Calculated properties

When monoclinic La4PdO7 [C2/m, no. 12] is calculated with r²SCAN shifted to the HSE06 gap, the refractive index at 589 nm (at 62° from c) is 2.09, the refractive index at 589 nm (along b) is 2.27 and the refractive index at 589 nm (at 19° from a) is 2.32.
We ran r²SCAN+rVV10 shifted to the HSE06 gap on monoclinic C14H18O3 [P21, no. 4] and found that its refractive index at 589 nm (along b) is 1.59, its refractive index at 589 nm (nearly perpendicular to the ab plane) is 1.75 and its refractive index at 589 nm (at 4° from a) is 1.81.
When orthorhombic Ba2InAsTe5 [Cmc21, no. 36] is calculated with r²SCAN shifted to the HSE06 gap with spin–orbit coupling, the refractive index at 589 nm (along a) is 4.49, the refractive index at 589 nm (along b) is 3.37 and the refractive index at 589 nm (along c) is 3.97.
When C11H16N4O5 [P21] is calculated with r²SCAN+rVV10 shifted to the HSE06 gap, the refractive index at 589 nm (along b) is 1.62, the refractive index at 589 nm (at 25° from a) is 1.65 and the refractive index at 589 nm (at 34° from c) is 1.70.
When trigonal Rb3HI2 [P-3m1, no. 164] is calculated with r²SCAN+rVV10 shifted to the HSE06 gap, the refractive index at 589 nm (across c) is 1.72 and the refractive index at 589 nm (along c) is 1.74.
We ran r²SCAN+U shifted to the HSE06 gap on orthorhombic Ba2Y2Mn4O11 [Cmmm, no. 65] and found that its refractive index at 589 nm (along a) is 2.49, its refractive index at 589 nm (along b) is 2.29 and its refractive index at 589 nm (along c) is 2.27.
We ran r²SCAN+U shifted to the HSE06 gap on tetragonal Sr3TiVO7 [I4mm, no. 107] and found that its refractive index at 589 nm (across c) is 2.14 and its refractive index at 589 nm (along c) is 2.23.
When LiAg2US4 [P2/m] is calculated with r²SCAN shifted to the HSE06 gap, the refractive index at 589 nm (along b) is 3.33, the refractive index at 589 nm (at 42° from c) is 3.32 and the refractive index at 589 nm (at 25° from a) is 4.11.
We ran r²SCAN+rVV10 shifted to the HSE06 gap on monoclinic Na2MgThTe4 [P2/m, no. 10] and found that its refractive index at 589 nm (perpendicular to the ab plane) is 2.81, its refractive index at 589 nm (along a) is 3.10 and its refractive index at 589 nm (along b) is 3.11.
We ran r²SCAN shifted to the HSE06 gap with spin–orbit coupling on Cs2Pb2ICl5 [Amm2] and found that its refractive index at 589 nm (along a) is 2.13, its refractive index at 589 nm (along b) is 2.36 and its refractive index at 589 nm (along c) is 2.06.
When orthorhombic Na2TmWO4(PO4) [Ibca, no. 73] is calculated with r²SCAN shifted to the HSE06 gap, the refractive index at 589 nm (along a) is 1.71, the refractive index at 589 nm (along b) is 1.75 and the refractive index at 589 nm (along c) is 1.72.
We ran r²SCAN+rVV10 shifted to the HSE06 gap on monoclinic YAgCl4 [P2/m, no. 10] and found that its refractive index at 589 nm (at 16° from a) is 1.80, its refractive index at 589 nm (along b) is 1.87 and its refractive index at 589 nm (at 11° from c) is 1.87.
We ran r²SCAN shifted to the HSE06 gap on Na3PrPm2S6 [C2/m] and found that its refractive index at 589 nm (perpendicular to the ab plane) is 2.25, its refractive index at 589 nm (along a) is 2.41 and its refractive index at 589 nm (along b) is 2.41.
We ran r²SCAN+U shifted to the HSE06 gap on MgNiMnO(PO4)2 [Pnma] and found that its refractive index at 589 nm (along a) is 1.97, its refractive index at 589 nm (along b) is 1.93 and its refractive index at 589 nm (along c) is 1.95.
We ran r²SCAN shifted to the HSE06 gap on PbGaTaO5 [C2/c] and found that its refractive index at 589 nm (at 17° from c) is 2.16, its refractive index at 589 nm (along b) is 2.20 and its refractive index at 589 nm (at 41° from a) is 2.23.
When tetragonal Rb2Mg2BiAs [P4mm, no. 99] is calculated with r²SCAN+rVV10 shifted to the HSE06 gap, the refractive index at 589 nm (across c) is 3.16 and the refractive index at 589 nm (along c) is 3.24.
We ran r²SCAN+rVV10 shifted to the HSE06 gap on monoclinic RbKCdBr4 [P21/m, no. 11] and found that its refractive index at 589 nm (along b) is 1.74, its refractive index at 589 nm (along a) is 1.76 and its refractive index at 589 nm (perpendicular to the ab plane) is 1.76.
We ran r²SCAN shifted to the HSE06 gap on tetragonal Hf2ZrPd4Sb4 [I-42m, no. 121] and found that its refractive index at 589 nm (across c) is 5.15 and its refractive index at 589 nm (along c) is 5.33.
When orthorhombic CaAgScTe3 [Cmcm, no. 63] is calculated with r²SCAN+rVV10 shifted to the HSE06 gap, the refractive index at 589 nm (along a) is 3.76, the refractive index at 589 nm (along b) is 3.79 and the refractive index at 589 nm (along c) is 4.20.
We ran r²SCAN+U shifted to the HSE06 gap on orthorhombic Na2Fe(PO4)F and found that its refractive index at 589 nm (along a) is 1.61, its refractive index at 589 nm (along b) is 1.60 and its refractive index at 589 nm (along c) is 1.61.
When monoclinic Co3(P2O7)2 [P21/c, no. 14] is calculated with r²SCAN+U shifted to the HSE06 gap, the refractive index at 589 nm (at 3° from a) is 1.53, the refractive index at 589 nm (along b) is 1.84 and the refractive index at 589 nm (nearly perpendicular to the ab plane) is 1.95.
When monoclinic Mg(NH3)2Cl2 [C2/m, no. 12] is calculated with r²SCAN+rVV10 shifted to the HSE06 gap, the refractive index at 589 nm (at 18° from a) is 1.61, the refractive index at 589 nm (along b) is 1.65 and the refractive index at 589 nm (at 19° from c) is 1.65.
When trigonal IrTlPbH6 [P3m1, no. 156] is calculated with r²SCAN shifted to the HSE06 gap with spin–orbit coupling, the refractive index at 589 nm (across c) is 3.00 and the refractive index at 589 nm (along c) is 2.73.
When Ag2Zn(CO3)2 [C2/m] is calculated with r²SCAN shifted to the HSE06 gap, the refractive index at 589 nm (at 17° from c) is 1.73, the refractive index at 589 nm (along b) is 1.92 and the refractive index at 589 nm (at 13° from a) is 1.93.